Calculated properties

BiNiSe (P213) | DFT-r2SCAN | average linear thermal expansion coefficient at 100 K 8.9 ppm/K | average linear thermal expansion coefficient at 200 K 11.7 ppm/K | average linear thermal expansion coefficient at room temperature 12.3 ppm/K | average linear thermal expansion coefficient at 400 K 12.6 ppm/K | average linear thermal expansion coefficient at 500 K 12.8 ppm/K | average linear thermal expansion coefficient at 700 K 13.0 ppm/K
Bi₂(SeO₃)₂(SeO₄) (#15) | DFT-r2SCAN | average linear thermal expansion coefficient at 1000 K 13.8 ppm/K
orthorhombic Ba₂In₂O₅ | DFT-r2SCAN | average linear thermal expansion coefficient at 100 K 5.6 ppm/K | average linear thermal expansion coefficient at 200 K 8.5 ppm/K | average linear thermal expansion coefficient at room temperature 9.8 ppm/K | average linear thermal expansion coefficient at 400 K 10.4 ppm/K | average linear thermal expansion coefficient at 500 K 10.8 ppm/K | average linear thermal expansion coefficient at 700 K 11.1 ppm/K
La₂MoO₆ (#142) | DFT-r2SCAN | average linear thermal expansion coefficient at 1000 K 11.5 ppm/K | average linear thermal expansion coefficient at 1300 K 11.5 ppm/K
Cu3Au-type MnPt₃ | DFT-r2SCAN | average linear thermal expansion coefficient at 100 K 7.3 ppm/K | average linear thermal expansion coefficient at 200 K 9.4 ppm/K | average linear thermal expansion coefficient at room temperature 9.9 ppm/K | average linear thermal expansion coefficient at 400 K 10.1 ppm/K | average linear thermal expansion coefficient at 500 K 10.3 ppm/K | average linear thermal expansion coefficient at 700 K 10.5 ppm/K
RuIr₃O₈ (#71) | DFT-r2SCAN | average linear thermal expansion coefficient at 100 K 0.9 ppm/K | average linear thermal expansion coefficient at 200 K 2.4 ppm/K | average linear thermal expansion coefficient at room temperature 3.6 ppm/K | average linear thermal expansion coefficient at 400 K 4.4 ppm/K | average linear thermal expansion coefficient at 500 K 4.9 ppm/K | average linear thermal expansion coefficient at 700 K 5.4 ppm/K
orthorhombic GeS | r2SCAN+rVV10 | average linear thermal expansion coefficient at 1000 K 11.3 ppm/K | average linear thermal expansion coefficient at 1300 K 11.3 ppm/K
SrCu2O2 (I41/amd) | DFT-r2SCAN | average linear thermal expansion coefficient at 100 K 9.6 ppm/K | average linear thermal expansion coefficient at 200 K 12.9 ppm/K | average linear thermal expansion coefficient at room temperature 14.0 ppm/K | average linear thermal expansion coefficient at 400 K 14.5 ppm/K | average linear thermal expansion coefficient at 500 K 14.7 ppm/K
GeTa2O6 (Cc) | DFT-r2SCAN | average linear thermal expansion coefficient at 1000 K 4.9 ppm/K | average linear thermal expansion coefficient at 1300 K 5.0 ppm/K
Lu2Ru2O7 (Fd-3m) | DFT-r2SCAN | average linear thermal expansion coefficient at 1000 K 9.6 ppm/K | average linear thermal expansion coefficient at 1300 K 9.7 ppm/K
Zn4Te3Se (P-43m) | r2SCAN+rVV10 | average linear thermal expansion coefficient at 100 K 4.9 ppm/K | average linear thermal expansion coefficient at 200 K 7.6 ppm/K | average linear thermal expansion coefficient at room temperature 8.3 ppm/K | average linear thermal expansion coefficient at 400 K 8.5 ppm/K | average linear thermal expansion coefficient at 500 K 8.7 ppm/K | average linear thermal expansion coefficient at 700 K 8.8 ppm/K
Mn2RuSi (F-43m) | DFT-r2SCAN | average linear thermal expansion coefficient at 100 K 8.1 ppm/K | average linear thermal expansion coefficient at 200 K 12.3 ppm/K | average linear thermal expansion coefficient at room temperature 13.6 ppm/K | average linear thermal expansion coefficient at 400 K 14.1 ppm/K | average linear thermal expansion coefficient at 500 K 14.3 ppm/K | average linear thermal expansion coefficient at 700 K 14.5 ppm/K